We ran r2SCAN on HfZnGaAl (Pmmm) and found that its elastic constant (C11) is 229 GPa, its elastic constant (C12) is 66.3 GPa, its elastic constant (C13) is 60.0 GPa, its elastic constant (C22) is 226 GPa, its elastic constant (C23) is 63.5 GPa and its elastic constant (C33) is 224 GPa.
When AuSbOS (P2₁) is calculated with r2SCAN, the elastic constant (C46) is -0.3 GPa.
We ran r2SCAN on Ca₂Pt₂In (Immm) and found that its elastic constant (C44) is 22.6 GPa, its elastic constant (C55) is 31.0 GPa and its elastic constant (C66) is 44.6 GPa.
We ran r2SCAN on HfPdIn (P6̄2c) and found that its elastic constant (C11) is 226 GPa, its elastic constant (C12) is 104 GPa, its elastic constant (C13) is 109 GPa, its elastic constant (C33) is 182 GPa and its elastic constant (C44) is 84.9 GPa.
We ran r2SCAN on HoNi4B (P6/mmm) and found that its elastic constant (C11) is 290 GPa, its elastic constant (C12) is 109 GPa, its elastic constant (C13) is 122 GPa, its elastic constant (C33) is 328 GPa and its elastic constant (C44) is 76.7 GPa.
When MgZn₂TeO₆ (C2/c) is calculated with r2SCAN, the elastic constant (C44) is 85.8 GPa, the elastic constant (C55) is 47.5 GPa, the elastic constant (C66) is 34.8 GPa, the elastic constant (C15) is -1.2 GPa, the elastic constant (C25) is 17.9 GPa and the elastic constant (C35) is -21.3 GPa.
We ran r2SCAN on RhSiTe (P21/c) and found that its elastic constant (C44) is 71.9 GPa, its elastic constant (C55) is 68.7 GPa, its elastic constant (C66) is 93.6 GPa, its elastic constant (C15) is 7.0 GPa, its elastic constant (C25) is -15.4 GPa and its elastic constant (C35) is -28.1 GPa.
When Zr4BiAsP2 (P-6m2) is calculated with r2SCAN, the elastic constant (C11) is 193 GPa, the elastic constant (C12) is 77.8 GPa, the elastic constant (C13) is 90.2 GPa, the elastic constant (C33) is 212 GPa and the elastic constant (C44) is 110 GPa.
When CaFe₂(SeO₃)₄ (P1) is calculated with r²SCAN+U, the elastic constant (C44) is 35.2 GPa, the elastic constant (C55) is 27.1 GPa, the elastic constant (C66) is 34.5 GPa, the elastic constant (C14) is 5.1 GPa, the elastic constant (C15) is 1.4 GPa and the elastic constant (C16) is -6.1 GPa.
We ran r2SCAN on Sr₃Pt₄In₂ (C2/m) and found that its elastic constant (C44) is 34.4 GPa, its elastic constant (C55) is 22.1 GPa, its elastic constant (C66) is 24.5 GPa, its elastic constant (C15) is 0.3 GPa, its elastic constant (C25) is 8.5 GPa and its elastic constant (C35) is 6.6 GPa.
When CoMnS₃ (P1̄) is calculated with r2SCAN, the elastic constant (C24) is -4.5 GPa, the elastic constant (C25) is -5.6 GPa, the elastic constant (C26) is -0.8 GPa, the elastic constant (C34) is -19.3 GPa, the elastic constant (C35) is -11.4 GPa and the elastic constant (C36) is -2.4 GPa.
When Rb₂CeAg₂Se₄ (C2/m) is calculated with r²SCAN+rVV10, the elastic constant (C46) is 2.0 GPa.
We ran r2SCAN on LaAg₃Au (P2₁/m) and found that its elastic constant (C44) is 16.2 GPa, its elastic constant (C55) is 29.1 GPa, its elastic constant (C66) is 22.1 GPa, its elastic constant (C15) is 4.6 GPa, its elastic constant (C25) is 6.1 GPa and its elastic constant (C35) is -11.9 GPa.
When Sr₃AgSn₃ (C2/m) is calculated with r2SCAN, the elastic constant (C46) is 2.1 GPa.
We ran r2SCAN on Ca₄LaO(BO₃)₃ (LaCOB) (Cm) and found that its elastic constant (C11) is 159 GPa, its elastic constant (C12) is 68.9 GPa, its elastic constant (C13) is 83.9 GPa, its elastic constant (C22) is 165 GPa, its elastic constant (C23) is 67.1 GPa and its elastic constant (C33) is 160 GPa.
We ran r2SCAN on AlTa₆C₃S₆ (C2/m) and found that its elastic constant (C46) is -10.0 GPa.